Computed values

prereaction complex for gas-phase formation of AlFI2 and HF from AlF2I and HI by protonolysis, singlet
functional: PW6B95-D3(BJ)//ωB97X-D3(BJ)
remark: not checked against measurements
298 K enthalpy referenced to the isolated reactants: -38.7 kJ mol⁻¹

intermediate of the gas-phase ligand exchange Al(CH3)2Cl + Al(N(CH3)2)3 → Al(N(CH3)2)(CH3)2 + Al(N(CH3)2)2Cl, singlet, with both the old and the new bonds
functional: ωB97M-V//ωB97X-D3(BJ)
remark: not checked against measurements
298 K enthalpy referenced to the isolated reactants: -179.6 kJ mol⁻¹

the reactant complex of the gas-phase ligand exchange PtH2(CH3)Cp + AlH3 → PtH3Cp + AlH2(CH3), singlet
functional: PBE0-D3(BJ)//ωB97X-D3(BJ)
remark: not checked against measurements
298 K enthalpy referenced to the isolated reactants: -58.3 kJ mol⁻¹

complex between the products MoCl3F2 and HCl of the gas-phase MoCl4F + HF protolysis, doublet
functional: PW6B95-D3(BJ)//ωB97X-D3(BJ)
remark: not checked against measurements
298 K enthalpy referenced to the isolated reactants: -28.3 kJ mol⁻¹

precursor complex in the gas-phase ligand metathesis of SnH3Cl with AlH3 giving SnH4 and AlH2Cl, singlet
functional: PW6B95-D3(BJ)//ωB97X-D3(BJ)
remark: not checked against measurements
298 K enthalpy referenced to the isolated reactants: -53.0 kJ mol⁻¹

product complex of the gas-phase ligand exchange PtH2(MeCp)(CH3) + AlH3 → PtH3(MeCp) + AlH2(CH3), singlet
functional: ωB97M-V//ωB97X-D3(BJ)
remark: not checked against measurements
298 K enthalpy referenced to the isolated reactants: -123.5 kJ mol⁻¹

product complex of the gas-phase protolysis Rh(EtCp)(chd) + N2H4 → Rh(NH2NH)(chd) + EtCpH, singlet; EtCpH: 1-ethylcyclopentadiene, chd: 1,3-cyclohexadiene
functional: r2SCAN-D4//ωB97X-D3(BJ)
remark: not checked against measurements
298 K enthalpy referenced to the isolated reactants: 71.5 kJ mol⁻¹

reactant complex of the gas-phase oxidative addition Rh(hfac)(CO) + SiH2Cl2 → RhH(SiHCl2)(hfac)(CO), singlet; hfac: hexafluoroacetylacetonate
functional: PBE0-D3(BJ)//ωB97X-D3(BJ)
remark: not checked against measurements
298 K enthalpy referenced to the isolated reactants: -113.3 kJ mol⁻¹

product-side complex on the gas-phase silylation pathway from MoOF4 + SiH2Cl2 to MoO(SiHCl2)F3 + HF, singlet
functional: ωB97M-V//ωB97X-D3(BJ)
remark: not checked against measurements
298 K enthalpy referenced to the isolated reactants: 62.4 kJ mol⁻¹

ligand-exchange intermediate for IrCl(CO)3(g) + SiH2Cl2(g) → IrH(CO)3(g) + SiHCl3(g), singlet, whose only reacting bonds are the old Ir-Cl and the new Ir-H
functional: r2SCAN-D4//ωB97X-D3(BJ)
remark: not checked against measurements
298 K enthalpy referenced to the isolated reactants: -59.3 kJ mol⁻¹

reactant complex of the gas-phase protolysis NbH3Cp2 + HCOOH → NbH3(HCOO)Cp + CpH, singlet
functional: PBE0-D3(BJ)//ωB97X-D3(BJ)
remark: not checked against measurements
298 K enthalpy referenced to the isolated reactants: -39.1 kJ mol⁻¹

prereaction complex for gas-phase formation of Hf(OH)3Cl and HCl from Hf(OH)2Cl2 and H2O by protonolysis, singlet
functional: r2SCAN-D4//ωB97X-D3(BJ)
remark: not checked against measurements
298 K enthalpy referenced to the isolated reactants: -63.2 kJ mol⁻¹